LDA run on Ni6SnTeSe (I4mm, No. 107), (100) facet, 7.4 Å thick film (remark: doubtful: it includes the strain energy of another functional's geometry) finished: surface energy = 1.5 J/m²
r2SCAN+SOC run on Hf4NbC5 (I4/m, No. 87), (100) facet, 10.8 Å thick film (remark: doubtful: it includes the strain energy of another functional's geometry) finished: surface energy = 2.5 J/m²
HISS+SOC run on CaMgAu2 (P4/mmm, No. 123), (110) facet, 9.7 Å thick film (remark: doubtful: it includes the strain energy of another functional's geometry) finished: surface energy = 0.7 J/m²
HSE12s run on WMo (P4/nmm, No. 129), (100) facet, 4.4 Å thick film (remark: doubtful: it includes the strain energy of another functional's geometry) finished: surface energy = 3.4 J/m²
SevenNet-l3i5 (machine-learned potential) run on AgSnBi (R-3m, No. 166), (11-20) facet, 4.5 Å thick film finished: surface energy = 0.3 J/m²
PET-OMat-S (machine-learned potential) run on Nb5AlSn2 (I4/mcm, No. 140), (101) facet, 4.6 Å thick film finished: surface energy = 1.6 J/m²
HSE06 run on RhSn4 (I41/acd), (001) surface, 5.8 Å film (remark: doubtful: it includes the strain energy of another functional's geometry) finished: surface energy = 0.6 J/m²
PBEsol run on RbHgBiBr6 (P312, No. 149), (11-20) facet, 11.0 Å thick film (remark: doubtful: the cells may differ in a second way, such as a distortion that only some of them made, so their differences needn't come from the stated change) finished: surface energy = 0.1 J/m²